Relaxed structures from a DFT study of these cases:
- atomic Cl on the Si-terminated TaSi2(10-12) surface; 1.0 Cl atoms/nm²
- subsurface interstitial Cl under the Si-terminated TaSi2(10-12) surface; 1.0 Cl atoms/nm²
- inward diffusion of Cl at the Si-terminated TaSi2(10-12) surface; 1.0 Cl atoms/nm²
- outward diffusion of Cl at the Si-terminated TaSi2(10-12) surface; 1.0 Cl atoms/nm²
- the transition state for diffusion of Cl into the Si-terminated TaSi2(10-12) surface; 1.0 Cl atoms/nm²

They can include metastable forms, forms that only their symmetry keeps from distorting, and reference structures, such as a clean host or a free molecule. Many lattices were held, and may come from another functional. Learned potentials proposed many of the starting structures, and made any amorphous part.

A slab (1 Cl, 52 Si and 24 Ta atoms), relaxed in rev-vdW-DF2 with the first 24 atoms held:
77
Lattice="9.6002 0 0 0 10.607 0 0 0 23.9" pbc="T T F"
Si 1.147 6.573 5.538
Si 5.947 6.573 5.538
Si 3.547 10.157 5.5
Si 8.347 10.157 5.5
Si 2.4 2.47 5.988
Si 7.2 2.47 5.988
Si 3.654 5.536 6.361
Si 8.454 5.536 6.361
Ta 1.2 9.047 6.38
Ta 6 9.047 6.38
Ta 0 1.433 6.81
Ta 4.8 1.433 6.81
Ta 1.2 4.425 7.24
Ta 6 4.425 7.24
Si 3.654 7.937 7.259
Si 8.454 7.937 7.259
Si 2.4 0.395 7.632
Si 7.2 0.395 7.632
Si 3.547 3.315 8.12
Si 8.347 3.315 8.12
Si 1.147 6.899 8.082
Si 5.947 6.899 8.082
Si 0 9.819 8.569
Si 4.8 9.819 8.569
Si 1.252 2.264 8.93
Si 6.049 2.267 8.934
Ta 3.587 5.785 8.982
Ta 8.386 5.784 8.98
Ta 2.39 8.768 9.41
Ta 7.189 8.769 9.409
Ta 3.592 1.162 9.828
Ta 8.392 1.16 9.828
Si 1.241 4.668 9.829
Si 6.04 4.671 9.833
Si 4.793 7.751 10.216
Si 9.588 7.75 10.213
Si 1.134 0.054 10.718
Si 5.934 0.054 10.718
Si 8.349 3.647 10.695
Si 3.551 3.652 10.701
Si 2.377 6.57 11.15
Si 7.181 6.568 11.16
Si 3.648 9.639 11.547
Si 8.447 9.637 11.548
Ta 1.208 2.541 11.556
Ta 6.004 2.539 11.567
Ta 4.805 5.559 11.989
Ta 9.598 5.563 11.981
Si 3.661 1.434 12.421
Si 8.47 1.431 12.421
Ta 1.177 8.514 12.401
Ta 5.975 8.52 12.411
Si 2.382 4.507 12.8
Si 7.185 4.518 12.799
Si 1.16 0.348 13.345
Si 5.957 0.349 13.342
Si 3.529 7.419 13.26
Si 8.331 7.428 13.277
Si 0.002 3.261 13.808
Si 4.781 3.267 13.821
Ta 3.567 9.878 14.122
Ta 8.365 9.882 14.124
Si 1.216 6.427 14.287
Si 5.981 6.442 14.312
Ta 2.394 2.282 14.484
Ta 7.209 2.261 14.492
Ta 3.602 5.269 14.947
Ta 8.463 5.276 14.903
Si 1.201 8.929 15.048
Si 6.009 8.912 15.063
Si 4.868 1.222 15.355
Si 0.077 1.251 15.353
Si 6.149 4.348 15.604
Si 1.176 4.33 15.712
Si 3.849 7.728 15.656
Si 8.733 7.698 15.684
Cl 4.675 4.501 17.227

A slab (1 Cl, 52 Si and 24 Ta atoms), relaxed in rev-vdW-DF2 with the first 24 atoms held:
77
Lattice="9.6002 0 0 0 10.607 0 0 0 23.9" pbc="T T F"
Si 1.147 6.573 5.538
Si 5.947 6.573 5.538
Si 3.547 10.157 5.5
Si 8.347 10.157 5.5
Si 2.4 2.47 5.988
Si 7.2 2.47 5.988
Si 3.654 5.536 6.361
Si 8.454 5.536 6.361
Ta 1.2 9.047 6.38
Ta 6 9.047 6.38
Ta 0 1.433 6.81
Ta 4.8 1.433 6.81
Ta 1.2 4.425 7.24
Ta 6 4.425 7.24
Si 3.654 7.937 7.259
Si 8.454 7.937 7.259
Si 2.4 0.395 7.632
Si 7.2 0.395 7.632
Si 3.547 3.315 8.12
Si 8.347 3.315 8.12
Si 1.147 6.899 8.082
Si 5.947 6.899 8.082
Si 0 9.819 8.569
Si 4.8 9.819 8.569
Si 1.256 2.268 8.925
Si 6.055 2.265 8.927
Ta 3.586 5.791 8.983
Ta 8.393 5.789 8.978
Ta 2.388 8.766 9.414
Ta 7.19 8.768 9.411
Ta 3.594 1.161 9.829
Ta 8.394 1.157 9.829
Si 1.247 4.681 9.829
Si 6.043 4.674 9.828
Si 4.788 7.751 10.218
Si 9.598 7.755 10.248
Si 1.138 0.046 10.707
Si 5.931 0.051 10.716
Si 3.557 3.654 10.684
Si 8.35 3.651 10.688
Si 7.176 6.567 11.141
Si 2.368 6.588 11.169
Ta 1.21 2.545 11.538
Ta 6.011 2.539 11.547
Si 3.64 9.628 11.558
Si 8.442 9.629 11.551
Ta 9.595 5.548 11.983
Ta 4.797 5.571 11.976
Si 3.688 1.423 12.429
Si 8.469 1.443 12.43
Ta 5.975 8.515 12.405
Ta 1.157 8.528 12.494
Si 2.407 4.492 12.784
Si 7.175 4.508 12.789
Si 1.147 0.43 13.235
Si 5.971 0.368 13.329
Si 3.492 7.411 13.321
Si 8.244 7.378 13.304
Si 0.01 3.288 13.779
Si 4.802 3.266 13.796
Ta 3.598 9.881 14.135
Ta 8.375 9.883 14.11
Si 1.245 6.342 14.246
Si 5.98 6.415 14.284
Ta 2.409 2.289 14.484
Ta 7.208 2.306 14.489
Ta 3.613 5.232 14.938
Ta 8.401 5.223 14.943
Si 6.028 8.976 15.059
Si 1.248 9.479 15.228
Si 0.076 1.26 15.356
Si 4.903 1.255 15.358
Si 9.276 7.77 15.439
Si 1.199 4.292 15.705
Si 5.971 4.313 15.699
Si 4.022 7.67 15.688
Cl 8.323 6.669 17.146

A slab (1 Cl, 52 Si and 24 Ta atoms), relaxed in rev-vdW-DF2 with the first 24 atoms held:
77
Lattice="9.6002 0 0 0 10.607 0 0 0 23.9" pbc="T T F"
Si 1.147 6.573 5.538
Si 5.947 6.573 5.538
Si 3.547 10.157 5.5
Si 8.347 10.157 5.5
Si 2.4 2.47 5.988
Si 7.2 2.47 5.988
Si 3.654 5.536 6.361
Si 8.454 5.536 6.361
Ta 1.2 9.047 6.38
Ta 6 9.047 6.38
Ta 0 1.433 6.81
Ta 4.8 1.433 6.81
Ta 1.2 4.425 7.24
Ta 6 4.425 7.24
Si 3.654 7.937 7.259
Si 8.454 7.937 7.259
Si 2.4 0.395 7.632
Si 7.2 0.395 7.632
Si 3.547 3.315 8.12
Si 8.347 3.315 8.12
Si 1.147 6.899 8.082
Si 5.947 6.899 8.082
Si 0 9.819 8.569
Si 4.8 9.819 8.569
Si 1.255 2.266 8.933
Si 6.051 2.264 8.927
Ta 3.584 5.789 8.978
Ta 8.388 5.789 8.975
Ta 2.391 8.768 9.409
Ta 7.194 8.769 9.411
Ta 3.598 1.164 9.822
Si 1.241 4.675 9.825
Si 6.042 4.673 9.824
Ta 8.391 1.158 9.852
Si 4.788 7.752 10.211
Si 9.591 7.756 10.222
Si 1.139 0.049 10.695
Si 5.939 0.051 10.721
Si 8.348 3.645 10.692
Si 3.55 3.655 10.685
Si 2.367 6.58 11.15
Si 7.185 6.568 11.151
Si 3.644 9.638 11.549
Ta 1.206 2.536 11.563
Ta 6.01 2.54 11.55
Si 8.438 9.63 11.568
Ta 9.594 5.543 11.976
Ta 4.798 5.57 11.967
Si 3.678 1.424 12.414
Ta 1.166 8.528 12.433
Ta 5.977 8.514 12.389
Si 8.456 1.43 12.484
Si 2.38 4.538 12.772
Si 7.175 4.532 12.773
Si 1.107 0.409 13.239
Si 3.525 7.421 13.261
Si 8.325 7.409 13.29
Si 5.946 0.345 13.351
Si 0.004 3.279 13.807
Si 4.799 3.313 13.778
Ta 3.565 9.881 14.131
Ta 8.382 9.865 14.165
Si 1.18 6.359 14.278
Si 5.983 6.42 14.299
Ta 2.439 2.338 14.457
Ta 7.136 2.337 14.502
Ta 8.388 5.237 14.919
Ta 3.587 5.263 14.917
Si 5.942 8.823 15.015
Si 1.212 8.775 15.111
Si 4.81 1.343 15.321
Si 1.184 0.491 15.629
Si 1.172 4.338 15.728
Si 5.945 4.362 15.722
Si 3.675 7.698 15.683
Si 8.618 7.663 15.719
Cl 8.143 0.841 16.228

A slab (1 Cl, 52 Si and 24 Ta atoms), relaxed in rev-vdW-DF2 with the first 24 atoms held:
77
Lattice="9.6002 0 0 0 10.607 0 0 0 23.9" pbc="T T F"
Si 1.147 6.573 5.538
Si 5.947 6.573 5.538
Si 3.547 10.157 5.5
Si 8.347 10.157 5.5
Si 2.4 2.47 5.988
Si 7.2 2.47 5.988
Si 3.654 5.536 6.361
Si 8.454 5.536 6.361
Ta 1.2 9.047 6.38
Ta 6 9.047 6.38
Ta 0 1.433 6.81
Ta 4.8 1.433 6.81
Ta 1.2 4.425 7.24
Ta 6 4.425 7.24
Si 3.654 7.937 7.259
Si 8.454 7.937 7.259
Si 2.4 0.395 7.632
Si 7.2 0.395 7.632
Si 3.547 3.315 8.12
Si 8.347 3.315 8.12
Si 1.147 6.899 8.082
Si 5.947 6.899 8.082
Si 0 9.819 8.569
Si 4.8 9.819 8.569
Si 1.259 2.284 8.909
Si 6.072 2.27 8.871
Ta 3.574 5.807 8.983
Ta 8.399 5.791 8.998
Ta 2.422 8.733 9.439
Ta 7.2 8.752 9.4
Ta 8.405 1.128 9.811
Si 1.219 4.69 9.815
Si 6.04 4.722 9.793
Ta 3.62 1.179 9.852
Si 0.003 7.759 10.272
Si 4.815 7.768 10.272
Si 1.263 0.074 10.594
Si 5.962 0.044 10.706
Si 8.321 3.591 10.693
Si 3.481 3.676 10.666
Si 2.37 6.566 11.183
Si 7.161 6.58 11.181
Ta 5.846 2.643 11.39
Ta 1.194 2.564 11.532
Si 8.314 9.478 11.648
Si 3.648 9.63 11.646
Ta 4.789 5.528 11.984
Ta 9.587 5.514 11.974
Si 0.04 0.553 12.513
Si 3.583 1.392 12.482
Ta 1.206 8.504 12.49
Ta 5.97 8.548 12.532
Si 7.157 4.574 12.747
Si 2.391 4.461 12.799
Cl 7.3 1.626 12.86
Si 3.524 7.346 13.343
Si 8.328 7.318 13.361
Si 0.049 3.176 13.834
Si 4.872 3.231 13.835
Si 1.193 6.228 14.244
Ta 3.698 9.768 14.24
Si 5.988 6.265 14.276
Ta 8.5 9.672 14.362
Si 6.114 10.535 14.422
Si 1.33 10.585 14.495
Ta 2.451 2.277 14.596
Ta 3.589 5.149 14.935
Ta 8.393 5.116 14.939
Ta 7.247 2.277 15.081
Si 1.27 8.419 15.279
Si 5.998 8.419 15.373
Si 4.762 1.482 15.59
Si 0.017 1.558 15.688
Si 1.168 4.252 15.767
Si 5.914 4.361 15.838
Si 3.703 7.537 15.816
Si 8.547 7.487 15.826

A slab (1 Cl, 52 Si and 24 Ta atoms), relaxed in rev-vdW-DF2 with the first 24 atoms held:
77
Lattice="9.6002 0 0 0 10.607 0 0 0 23.9" pbc="T T F"
Si 1.147 6.573 5.538
Si 5.947 6.573 5.538
Si 3.547 10.157 5.5
Si 8.347 10.157 5.5
Si 2.4 2.47 5.988
Si 7.2 2.47 5.988
Si 3.654 5.536 6.361
Si 8.454 5.536 6.361
Ta 1.2 9.047 6.38
Ta 6 9.047 6.38
Ta 0 1.433 6.81
Ta 4.8 1.433 6.81
Ta 1.2 4.425 7.24
Ta 6 4.425 7.24
Si 3.654 7.937 7.259
Si 8.454 7.937 7.259
Si 2.4 0.395 7.632
Si 7.2 0.395 7.632
Si 3.547 3.315 8.12
Si 8.347 3.315 8.12
Si 1.147 6.899 8.082
Si 5.947 6.899 8.082
Si 0 9.819 8.569
Si 4.8 9.819 8.569
Si 1.256 2.261 8.929
Si 6.055 2.269 8.945
Ta 3.589 5.787 8.975
Ta 8.398 5.784 8.98
Ta 2.385 8.774 9.403
Ta 7.188 8.783 9.415
Ta 3.591 1.158 9.825
Ta 8.4 1.157 9.835
Si 1.237 4.673 9.827
Si 6.05 4.684 9.813
Si 4.805 7.75 10.206
Si 9.585 7.76 10.213
Si 1.126 0.045 10.729
Si 5.938 0.071 10.719
Si 8.351 3.64 10.692
Si 3.551 3.653 10.685
Si 2.372 6.579 11.143
Si 7.185 6.59 11.143
Si 3.637 9.569 11.547
Ta 1.203 2.532 11.559
Ta 5.984 2.563 11.588
Si 8.447 9.642 11.572
Ta 4.8 5.612 11.909
Ta 9.592 5.573 11.972
Si 3.514 1.268 12.372
Ta 1.168 8.505 12.419
Ta 5.968 8.524 12.429
Si 8.464 1.444 12.451
Si 2.36 4.531 12.751
Si 7.222 4.565 12.767
Si 5.978 0.358 13.318
Si 3.519 7.396 13.281
Si 8.314 7.427 13.292
Si 1.147 0.349 13.395
Cl 4.837 3.189 13.763
Si 0.003 3.253 13.85
Ta 3.559 9.852 14.126
Ta 8.371 9.88 14.163
Si 1.217 6.421 14.293
Si 5.98 6.384 14.261
Ta 2.444 2.33 14.526
Ta 7.142 2.327 14.491
Ta 3.639 5.14 14.871
Ta 8.424 5.265 14.941
Si 1.232 8.894 15.079
Si 5.976 8.929 15.121
Si 0.057 1.288 15.388
Si 4.901 0.972 15.499
Si 1.199 4.397 15.726
Si 4.008 7.578 15.687
Si 8.753 7.699 15.695
Si 6.183 4.477 15.965
Si 4.469 3.02 16.809

A slab (1 Cl, 52 Si and 24 Ta atoms), relaxed in rev-vdW-DF2 with the first 24 atoms held:
77
Lattice="9.6002 0 0 0 10.607 0 0 0 23.9" pbc="T T F"
Si 1.147 6.573 5.538
Si 5.947 6.573 5.538
Si 3.547 10.157 5.5
Si 8.347 10.157 5.5
Si 2.4 2.47 5.988
Si 7.2 2.47 5.988
Si 3.654 5.536 6.361
Si 8.454 5.536 6.361
Ta 1.2 9.047 6.38
Ta 6 9.047 6.38
Ta 0 1.433 6.81
Ta 4.8 1.433 6.81
Ta 1.2 4.425 7.24
Ta 6 4.425 7.24
Si 3.654 7.937 7.259
Si 8.454 7.937 7.259
Si 2.4 0.395 7.632
Si 7.2 0.395 7.632
Si 3.547 3.315 8.12
Si 8.347 3.315 8.12
Si 1.147 6.899 8.082
Si 5.947 6.899 8.082
Si 0 9.819 8.569
Si 4.8 9.819 8.569
Si 6.064 2.298 8.927
Si 1.287 2.454 8.867
Ta 3.556 5.806 9.014
Ta 8.37 5.789 9.005
Ta 2.386 8.746 9.284
Ta 7.195 8.741 9.439
Ta 3.667 1.212 9.81
Ta 8.394 1.163 9.87
Si 1.207 4.714 9.878
Si 6.009 4.686 9.858
Si 1.232 0.468 10.165
Si 9.59 7.71 10.312
Si 4.753 7.772 10.253
Si 6.062 0.116 10.641
Si 3.533 3.675 10.72
Si 8.313 3.652 10.731
Si 7.139 6.541 11.183
Si 2.306 6.539 11.256
Cl 1.893 9.466 11.486
Ta 5.99 2.539 11.599
Ta 1.183 2.564 11.623
Si 8.348 9.558 11.644
Si 4.049 9.971 11.701
Ta 4.75 5.578 12.043
Ta 9.548 5.53 12.061
Si 8.476 1.394 12.477
Si 3.602 1.566 12.483
Ta 5.916 8.472 12.484
Si 2.379 4.483 12.862
Si 7.128 4.484 12.856
Ta 0.821 8.268 13.089
Si 5.923 0.35 13.426
Si 8.047 7.265 13.443
Si 3.396 7.403 13.435
Si 1.06 0.372 13.611
Si 4.8 3.241 13.893
Si 9.59 3.263 13.875
Ta 8.286 9.839 14.202
Ta 3.537 9.885 14.302
Si 1.209 6.144 14.447
Si 5.891 6.363 14.393
Ta 7.187 2.275 14.536
Ta 2.386 2.291 14.61
Ta 3.58 5.177 15.015
Ta 8.339 5.18 15.025
Si 5.957 8.929 15.178
Si 4.868 1.232 15.442
Si 9.587 1.21 15.59
Si 1.123 9.422 15.635
Si 9.113 7.666 15.694
Si 5.967 4.303 15.813
Si 3.986 7.609 15.807
Si 1.095 4.201 15.899

A slab (1 Cl, 52 Si and 24 Ta atoms), relaxed in rev-vdW-DF2 with the first 24 atoms held:
77
Lattice="9.6002 0 0 0 10.607 0 0 0 23.9" pbc="T T F"
Si 1.147 6.573 5.538
Si 5.947 6.573 5.538
Si 3.547 10.157 5.5
Si 8.347 10.157 5.5
Si 2.4 2.47 5.988
Si 7.2 2.47 5.988
Si 3.654 5.536 6.361
Si 8.454 5.536 6.361
Ta 1.2 9.047 6.38
Ta 6 9.047 6.38
Ta 0 1.433 6.81
Ta 4.8 1.433 6.81
Ta 1.2 4.425 7.24
Ta 6 4.425 7.24
Si 3.654 7.937 7.259
Si 8.454 7.937 7.259
Si 2.4 0.395 7.632
Si 7.2 0.395 7.632
Si 3.547 3.315 8.12
Si 8.347 3.315 8.12
Si 1.147 6.899 8.082
Si 5.947 6.899 8.082
Si 0 9.819 8.569
Si 4.8 9.819 8.569
Si 1.261 2.282 8.928
Si 6.063 2.404 8.888
Ta 3.553 5.754 8.941
Ta 8.383 5.785 8.988
Ta 2.42 8.766 9.425
Ta 7.174 8.761 9.472
Ta 3.581 1.197 9.826
Ta 8.426 1.187 9.83
Si 1.238 4.68 9.838
Si 6.045 4.696 9.869
Si 4.797 7.59 10.178
Si 9.593 7.748 10.224
Si 6.014 0.435 10.324
Si 1.135 0.099 10.693
Si 3.565 3.692 10.728
Si 8.358 3.672 10.695
Si 2.408 6.571 11.167
Si 7.135 6.611 11.174
Ta 1.227 2.57 11.568
Ta 6.024 2.597 11.636
Si 8.609 9.733 11.568
Si 3.361 9.782 11.598
Cl 5.858 9.257 11.657
Ta 0.016 5.564 12.007
Ta 4.828 5.602 12.069
Ta 1.158 8.513 12.435
Si 3.761 1.462 12.461
Si 8.423 1.483 12.461
Si 2.416 4.535 12.844
Si 7.251 4.532 12.833
Si 8.355 7.482 13.19
Si 3.418 7.473 13.321
Si 1.088 0.423 13.353
Si 0.058 3.246 13.827
Si 5.87 0.389 13.868
Si 4.857 3.335 13.893
Ta 5.806 8.407 13.962
Ta 8.369 9.934 14.169
Ta 3.4 10.001 14.191
Si 1.203 6.427 14.305
Ta 2.438 2.321 14.506
Si 6.139 6.021 14.519
Ta 7.273 2.349 14.593
Ta 8.507 5.179 14.962
Ta 3.654 5.373 14.968
Si 1.026 8.756 15.077
Si 0.098 1.322 15.432
Si 7.831 7.605 15.546
Si 4.618 1.317 15.719
Si 1.271 4.366 15.75
Si 3.511 7.901 15.906
Si 5.97 4.171 15.984
Si 5.126 9.591 16.311

A slab (1 Cl, 52 Si and 24 Ta atoms), relaxed in rev-vdW-DF2 with the first 24 atoms held:
77
Lattice="9.6002 0 0 0 10.607 0 0 0 23.9" pbc="T T F"
Si 1.147 6.573 5.538
Si 5.947 6.573 5.538
Si 3.547 10.157 5.5
Si 8.347 10.157 5.5
Si 2.4 2.47 5.988
Si 7.2 2.47 5.988
Si 3.654 5.536 6.361
Si 8.454 5.536 6.361
Ta 1.2 9.047 6.38
Ta 6 9.047 6.38
Ta 0 1.433 6.81
Ta 4.8 1.433 6.81
Ta 1.2 4.425 7.24
Ta 6 4.425 7.24
Si 3.654 7.937 7.259
Si 8.454 7.937 7.259
Si 2.4 0.395 7.632
Si 7.2 0.395 7.632
Si 3.547 3.315 8.12
Si 8.347 3.315 8.12
Si 1.147 6.899 8.082
Si 5.947 6.899 8.082
Si 0 9.819 8.569
Si 4.8 9.819 8.569
Si 1.244 2.205 8.931
Si 6.056 2.258 8.935
Ta 3.573 5.788 9.025
Ta 8.396 5.78 8.979
Ta 2.391 8.826 9.369
Ta 7.189 8.771 9.42
Ta 3.587 1.154 9.843
Ta 8.388 1.151 9.835
Si 1.136 4.513 9.759
Si 6.047 4.667 9.83
Si 4.812 7.782 10.212
Si 9.575 7.781 10.186
Si 1.143 0.062 10.734
Si 5.945 0.066 10.722
Si 3.557 3.623 10.707
Si 8.335 3.638 10.708
Cl 2.369 6.47 11.224
Si 7.189 6.551 11.152
Ta 1.203 2.546 11.578
Ta 6.011 2.547 11.574
Si 3.645 9.62 11.579
Si 8.469 9.633 11.567
Ta 0.035 5.549 11.974
Ta 4.782 5.551 11.982
Si 8.488 1.426 12.44
Ta 1.215 8.464 12.383
Ta 6.02 8.53 12.42
Si 3.683 1.423 12.452
Si 7.209 4.49 12.811
Si 2.377 4.378 12.932
Si 1.196 0.329 13.344
Si 6.005 0.367 13.349
Si 8.346 7.399 13.28
Si 3.674 7.474 13.456
Si 4.805 3.265 13.825
Si 0.014 3.256 13.87
Si 6.106 6.413 14.056
Ta 8.407 9.851 14.141
Ta 3.633 9.882 14.202
Si 1.208 6.426 14.321
Ta 2.413 2.255 14.537
Ta 7.219 2.287 14.529
Ta 3.647 5.293 14.929
Ta 8.409 5.273 14.952
Si 1.23 8.901 15.015
Si 6.025 8.924 15.083
Si 0.086 1.234 15.37
Si 4.9 1.263 15.374
Si 1.231 4.352 15.732
Si 8.82 7.699 15.685
Si 5.983 4.183 15.798
Si 3.539 7.75 15.852
Si 6.005 6.568 16.436

A slab (1 Cl, 52 Si and 24 Ta atoms), relaxed in rev-vdW-DF2 with the first 24 atoms held:
77
Lattice="9.6002 0 0 0 10.607 0 0 0 23.9" pbc="T T F"
Si 1.147 6.573 5.538
Si 5.947 6.573 5.538
Si 3.547 10.157 5.5
Si 8.347 10.157 5.5
Si 2.4 2.47 5.988
Si 7.2 2.47 5.988
Si 3.654 5.536 6.361
Si 8.454 5.536 6.361
Ta 1.2 9.047 6.38
Ta 6 9.047 6.38
Ta 0 1.433 6.81
Ta 4.8 1.433 6.81
Ta 1.2 4.425 7.24
Ta 6 4.425 7.24
Si 3.654 7.937 7.259
Si 8.454 7.937 7.259
Si 2.4 0.395 7.632
Si 7.2 0.395 7.632
Si 3.547 3.315 8.12
Si 8.347 3.315 8.12
Si 1.147 6.899 8.082
Si 5.947 6.899 8.082
Si 0 9.819 8.569
Si 4.8 9.819 8.569
Si 1.248 2.264 8.917
Si 6.066 2.271 8.934
Ta 3.581 5.788 8.973
Ta 8.377 5.789 8.98
Ta 2.381 8.76 9.395
Ta 7.19 8.768 9.429
Ta 8.395 1.17 9.839
Si 1.229 4.683 9.812
Si 6.04 4.664 9.831
Ta 3.601 1.171 9.865
Si 4.826 7.701 10.223
Si 9.589 7.749 10.206
Si 3.522 3.698 10.643
Si 1.144 0.065 10.719
Si 5.972 0.06 10.722
Si 8.335 3.655 10.698
Si 2.389 6.549 11.146
Si 7.178 6.566 11.163
Ta 1.153 2.571 11.522
Si 3.651 9.44 11.5
Ta 5.991 2.541 11.583
Si 8.468 9.64 11.566
Ta 4.815 5.537 11.978
Ta 0.011 5.557 11.969
Cl 3.787 1.439 12.4
Si 8.459 1.441 12.439
Ta 1.202 8.507 12.372
Ta 5.972 8.526 12.451
Si 2.392 4.518 12.792
Si 7.207 4.532 12.8
Si 3.537 7.376 13.285
Si 8.344 7.423 13.265
Si 1.158 0.341 13.355
Si 6.068 0.284 13.453
Si 0.013 3.291 13.788
Si 4.954 3.391 14
Ta 3.594 9.844 14.056
Ta 8.418 9.887 14.182
Si 1.193 6.43 14.31
Si 6.016 6.409 14.311
Ta 2.45 2.303 14.383
Ta 7.253 2.282 14.521
Ta 3.629 5.281 14.938
Ta 8.439 5.252 14.938
Si 1.219 8.852 15.004
Si 6.032 8.812 15.186
Si 4.748 1.27 15.343
Si 0.16 1.371 15.378
Si 1.222 4.34 15.686
Si 3.85 7.73 15.7
Si 8.487 7.69 15.684
Si 6.064 4.443 15.843
Si 6.735 0.259 16.363

A slab (1 Cl, 52 Si and 24 Ta atoms), relaxed in rev-vdW-DF2 with the first 24 atoms held:
77
Lattice="9.6002 0 0 0 10.607 0 0 0 23.9" pbc="T T F"
Si 1.147 6.573 5.538
Si 5.947 6.573 5.538
Si 3.547 10.157 5.5
Si 8.347 10.157 5.5
Si 2.4 2.47 5.988
Si 7.2 2.47 5.988
Si 3.654 5.536 6.361
Si 8.454 5.536 6.361
Ta 1.2 9.047 6.38
Ta 6 9.047 6.38
Ta 0 1.433 6.81
Ta 4.8 1.433 6.81
Ta 1.2 4.425 7.24
Ta 6 4.425 7.24
Si 3.654 7.937 7.259
Si 8.454 7.937 7.259
Si 2.4 0.395 7.632
Si 7.2 0.395 7.632
Si 3.547 3.315 8.12
Si 8.347 3.315 8.12
Si 1.147 6.899 8.082
Si 5.947 6.899 8.082
Si 0 9.819 8.569
Si 4.8 9.819 8.569
Si 1.26 2.26 8.927
Si 6.044 2.253 8.948
Ta 3.591 5.784 8.986
Ta 8.395 5.783 9
Ta 2.383 8.776 9.415
Ta 7.183 8.801 9.395
Ta 8.395 1.132 9.825
Si 1.259 4.686 9.825
Si 6.027 4.681 9.826
Ta 3.59 1.165 9.861
Si 4.769 7.773 10.207
Si 9.584 7.773 10.207
Si 8.458 3.585 10.542
Si 1.123 0.059 10.733
Si 5.932 0.069 10.704
Si 3.53 3.654 10.705
Si 7.147 6.703 11.048
Si 2.379 6.579 11.16
Ta 1.188 2.543 11.566
Ta 6.033 2.574 11.61
Si 3.623 9.629 11.57
Si 8.443 9.643 11.57
Ta 4.773 5.573 11.982
Ta 9.551 5.56 11.96
Si 8.447 1.439 12.45
Ta 1.167 8.51 12.404
Ta 5.945 8.501 12.427
Si 3.625 1.413 12.484
Cl 7.201 4.649 12.698
Si 2.335 4.538 12.787
Si 5.898 0.369 13.241
Si 8.336 7.459 13.248
Si 3.486 7.418 13.307
Si 1.165 0.339 13.408
Si 4.747 3.318 13.704
Si 9.558 3.218 13.862
Ta 3.597 9.847 14.165
Ta 8.318 9.887 14.173
Si 1.163 6.467 14.306
Si 5.879 6.481 14.448
Ta 2.338 2.373 14.507
Ta 7.175 2.196 14.586
Ta 8.354 5.272 14.81
Ta 3.554 5.262 14.926
Si 5.985 8.744 15.082
Si 1.173 8.926 15.066
Si 0.067 1.273 15.404
Si 5.696 0.4 15.656
Si 1.107 4.44 15.711
Si 8.618 7.682 15.683
Si 6.061 4.362 15.757
Si 3.801 7.665 15.757
Si 4.541 2.506 15.97

A slab (1 Cl, 52 Si and 24 Ta atoms), relaxed in rev-vdW-DF2 with the first 24 atoms held:
77
Lattice="9.6002 0 0 0 10.607 0 0 0 23.9" pbc="T T F"
Si 1.147 6.573 5.538
Si 5.947 6.573 5.538
Si 3.547 10.157 5.5
Si 8.347 10.157 5.5
Si 2.4 2.47 5.988
Si 7.2 2.47 5.988
Si 3.654 5.536 6.361
Si 8.454 5.536 6.361
Ta 1.2 9.047 6.38
Ta 6 9.047 6.38
Ta 0 1.433 6.81
Ta 4.8 1.433 6.81
Ta 1.2 4.425 7.24
Ta 6 4.425 7.24
Si 3.654 7.937 7.259
Si 8.454 7.937 7.259
Si 2.4 0.395 7.632
Si 7.2 0.395 7.632
Si 3.547 3.315 8.12
Si 8.347 3.315 8.12
Si 1.147 6.899 8.082
Si 5.947 6.899 8.082
Si 0 9.819 8.569
Si 4.8 9.819 8.569
Si 1.253 2.264 8.934
Si 6.053 2.264 8.939
Ta 3.591 5.783 8.978
Ta 8.389 5.784 8.974
Ta 2.386 8.775 9.409
Ta 7.187 8.77 9.408
Ta 3.598 1.166 9.837
Ta 8.39 1.161 9.831
Si 1.244 4.669 9.826
Si 6.045 4.668 9.826
Si 4.785 7.748 10.21
Si 9.584 7.751 10.209
Si 1.127 0.059 10.722
Si 5.935 0.055 10.717
Si 8.349 3.648 10.698
Si 3.554 3.651 10.702
Si 2.377 6.569 11.147
Si 7.184 6.571 11.144
Si 3.646 9.634 11.543
Si 8.446 9.637 11.548
Ta 1.209 2.542 11.565
Ta 6.008 2.538 11.577
Ta 0.001 5.567 11.962
Ta 4.804 5.575 11.956
Si 3.653 1.435 12.442
Si 8.46 1.435 12.44
Ta 1.169 8.516 12.397
Ta 5.964 8.518 12.393
Si 2.379 4.529 12.786
Si 7.176 4.531 12.779
Si 1.162 0.358 13.341
Si 3.51 7.392 13.27
Si 8.317 7.409 13.268
Si 5.997 0.338 13.382
Si 9.574 3.279 13.809
Si 4.813 3.298 13.856
Ta 3.553 9.833 14.102
Ta 8.379 9.863 14.122
Si 1.173 6.429 14.297
Si 5.979 6.445 14.273
Ta 2.359 2.335 14.488
Ta 7.197 2.322 14.518
Ta 3.585 5.259 14.93
Ta 8.39 5.266 14.913
Si 6.014 8.849 15.038
Si 1.193 8.89 15.037
Si 4.661 1.241 15.24
Si 0.071 1.243 15.354
Si 1.145 4.365 15.712
Si 5.988 4.478 15.715
Si 3.868 7.688 15.681
Si 8.695 7.688 15.678
Cl 6.17 1.449 16.837
